{"formula": "dissociation step *CCHC(O)CHC → *CCHCO + *CHC on the (211) facet of Rh", "xc": "RPBE//rev-vdW-DF2", "remark": "not checked against measurements", "reaction energy (each species adsorbed separately) [eV]": -0.64}
{"formula": "Ge", "case": "N on a lattice site (N_Ge), C3v-symmetric defect of charge -1, computed at the measured unit-cell dimensions", "xc": "r2SCAN", "remark": "may depend on the cell's size and k-points", "mean distance from N to 3 Ge neighbours (for the defect's N) [Å]": 1.948, "net spin moment [μB]": 0}
{"formula": "reaction SiF3-OSi(CH3)3 + HF2⁻ (aqueous Si–O cleavage, cluster model for silylated oxides or low-k films)", "case": "3 additional explicit water molecules, 1 M etchant, associative mechanism", "xc": "ωB97M-V/C-PCM//B3LYP-D4", "remark": "this method missed its lab check", "Gibbs energy of the reactant complex relative to the separated reactants (25 °C) [kJ/mol]": 40.1, "Gibbs energy of the first intermediate relative to the separated reactants (adduct, 25 °C) [kJ/mol]": -7.6, "Gibbs energy of the second transition state relative to the separated reactants (Si-F forms and 4 H transfers, 25 °C) [kJ/mol]": 22.4, "Gibbs energy of the second intermediate relative to the separated reactants (adduct, 25 °C) [kJ/mol]": -25.5, "Gibbs energy of the third transition state relative to the separated reactants (Si-O breaks, 25 °C) [kJ/mol]": -0.4, "Gibbs energy of the product complex relative to the separated reactants (25 °C) [kJ/mol]": -23.4}
{"formula": "β-Ga2O3", "sg": "No. 12", "case": "N on the O site next to N on the O site (N_O–N_O), charge -1, spin 1/2, on the O site with 3 Ga at a mean 1.87 Å and the O site with 3 Ga at a mean 1.87 Å, about C2h symmetry, nucleus: O with 3 Ga at 1.83 to 1.97 Å, 2.95 Å from the atom with the most spin, mean of 4 alike", "xc": "PBEsol on HSE06 geometries", "remark": "this charge is never the stable one", "isotropic ¹⁷O hyperfine coupling a [MHz]": -1.42, "axial ¹⁷O hyperfine coupling b (A∥ = a + 2b) [MHz]": -1.23, "quadrupole coupling eQVzz/h of ¹⁷O [MHz]": 5.00, "net spin on the atom (in its Voronoi cell) [electrons]": 0.006}
{"formula": "reaction CHC* → CH* + C* on Al/Sc-terminated Al3Sc(111) precovered with 13.8 N per nm²", "case": "cell cross-section 1.16 nm^2", "xc": "rev-vdW-DF2", "remark": "this method missed its lab check on clean surfaces' barriers; the surface itself rearranges; the layer rearranges into a higher form than its reference, and a lower one may exist; an adsorbed state may be short-lived; an adsorbed atom has sunk below the surface; the layer has a lower arrangement that the search missed; the barrier may be too high, as the path starts above the reactants' lowest state; counts from the reactant's rearranged layer; the top may be too high, as its layer is in a higher form than the reactant's; the layer is metastable", "reverse activation barrier from the separately adsorbed products [eV]": 2.29}
{"formula": "gaseous Ga(CF3)", "case": "name: (trifluoromethyl)gallium", "xc": "ωB97X-D3(BJ)", "zero-point energy [eV]": 0.339, "lowest harmonic wavenumber [cm-1]": 106, "highest harmonic wavenumber [cm-1]": 1192}
{"formula": "Cl substituting for Ni at the coincidence interface of NiAl(110) with two sheets of graphene", "case": "1 solute atom/1.04 nm², supercell matching 9:20 surface cells, rotation θ = 30°, ε(graphene) = 0.8%, -1.2%", "xc": "rev-vdW-DF2", "remark": "the same calculation in r2SCAN missed its lab check; an idealized interface, with no sites tried inside the graphene", "Rice-Wang change in the work of separation per solute atom (negative if embrittling) (solute on the NiAl fracture surface) [eV]": -0.54}
{"formula": "a-InGaZnO4 at a low density of 5.24 g/cm³", "case": "In atom (bonded to 6 O at 2.05 to 2.56 Å), quenched structure 5, no defects", "xc": "r2SCAN with semicore states", "remark": "such values missed their lab check, which had only other elements; a learned potential made the glass", "quadrupole coupling C_Q of ¹¹⁵In [MHz]": -262}